First-principles data

1. NpCuGe (space group P6$_{3}$/mmc, hexagonal): r²SCAN shear elastic modulus 56 GPa, tensile modulus 138 GPa
2. V$_{2}$FeB$_{2}$ (space group P4/mbm, tetragonal): r²SCAN shear elastic modulus 202 GPa, tensile modulus 482 GPa
3. ordered Zr$_{0.5}$Ti$_{0.5}$As (space group P6$_{3}$mc, hexagonal): r²SCAN shear elastic modulus 75 GPa, tensile modulus 188 GPa
4. TiNbN$_{2}$ (space group P4/mmm, tetragonal): r²SCAN shear elastic modulus 175 GPa, tensile modulus 442 GPa
5. HfZr5C4 (space group C2/m): r²SCAN shear elastic modulus 105 GPa, tensile modulus 259 GPa
6. TaNbO$_{5}$ (space group Pnma, orthorhombic): r²SCAN shear elastic modulus 41 GPa, tensile modulus 109 GPa
7. Mn$_{2}$Ni$_{5}$Si (space group P4/mmm, tetragonal): r²SCAN shear elastic modulus 82 GPa, tensile modulus 215 GPa
8. Sc$_{5}$Cu$_{2}$Sb (space group I4/mcm, tetragonal): GGA-PBEsol shear elastic modulus 30 GPa, tensile modulus 79 GPa
9. Cu2BeSiSe4 (space group I-42m): r²SCAN shear elastic modulus 36 GPa, tensile modulus 94 GPa
10. Ag$_{2}$MgGeS$_{4}$ (space group I$\bar{4}$, tetragonal): r²SCAN shear elastic modulus 16 GPa, tensile modulus 45 GPa
11. CuAgZn$_{2}$ (space group P4/mmm, tetragonal): r²SCAN shear elastic modulus 38 GPa, tensile modulus 104 GPa
12. ordered Ta$_{0.0625}$Nb$_{0.9375}$B (space group Cmm2, orthorhombic): r²SCAN shear elastic modulus 211 GPa, tensile modulus 503 GPa
13. Sc$_{4}$Ir$_{3}$Zn (space group I4/mmm, tetragonal): r²SCAN shear elastic modulus 64 GPa, tensile modulus 169 GPa
14. Y3InS6 (space group Cmc21): r²SCAN+rVV10 shear elastic modulus 33 GPa, tensile modulus 85 GPa
15. antiperovskite Ti3InC (space group Pm-3m): r²SCAN shear elastic modulus 98 GPa, tensile modulus 244 GPa
16. CeCoGe (space group P4/nmm, tetragonal): GGA-PBEsol shear elastic modulus 24 GPa, tensile modulus 66 GPa
17. LaCuO3 (space group Pm-3m): r²SCAN+U shear elastic modulus 111 GPa, tensile modulus 278 GPa
18. Ni$_{4}$Al$_{3}$Si (space group Im$\bar{3}$m, cubic): r²SCAN shear elastic modulus 82 GPa, tensile modulus 215 GPa
19. CaRhGe$_{3}$ (space group I4mm, tetragonal): r²SCAN shear elastic modulus 33 GPa, tensile modulus 88 GPa
20. ZnSc$_{2}$Se$_{4}$ spinel: r²SCAN shear elastic modulus 30 GPa, tensile modulus 78 GPa
21. Sc$_{2}$Pd (space group Fd$\bar{3}$m, cubic): r²SCAN shear elastic modulus 33 GPa, tensile modulus 89 GPa
22. Fe$_{4}$AlGe (space group C2/m, monoclinic): r²SCAN shear elastic modulus 71 GPa, tensile modulus 184 GPa
23. Li$_{4}$Ag$_{4}$Au (space group I4/mmm, tetragonal): r²SCAN shear elastic modulus 22 GPa, tensile modulus 60 GPa
24. Ca$_{2}$Ag$_{5}$Zn$_{5}$ (space group Pmmm, orthorhombic): r²SCAN shear elastic modulus 30 GPa, tensile modulus 80 GPa
25. MnCo$_{2}$Al$_{8}$ (space group Cmmm, orthorhombic): r²SCAN shear elastic modulus 56 GPa, tensile modulus 141 GPa
26. Sc4SiS2 (space group Cmcm): r²SCAN shear elastic modulus 52 GPa, tensile modulus 132 GPa
27. LaIrCu (space group Imma, orthorhombic): r²SCAN shear elastic modulus 38 GPa, tensile modulus 103 GPa
28. Sb$_{2}$Se$_{3}$ (space group P$\bar{3}$m1, trigonal): r²SCAN+rVV10 shear elastic modulus 18 GPa, tensile modulus 45 GPa
29. In$_{2}$TeSe$_{2}$ (space group I4$_{1}$md, tetragonal): r²SCAN+rVV10 shear elastic modulus 12 GPa, tensile modulus 29 GPa
30. Cu$_{2}$C$_{3}$S$_{3}$ (space group P$\bar{1}$, triclinic): r²SCAN shear elastic modulus 25 GPa, tensile modulus 65 GPa
31. LaO(O2) (space group Cmcm): r²SCAN shear elastic modulus 38 GPa, tensile modulus 101 GPa
32. Sr$_{4}$RuO$_{6}$ (space group R$\bar{3}$c, rhombohedral): r²SCAN shear elastic modulus 56 GPa, tensile modulus 143 GPa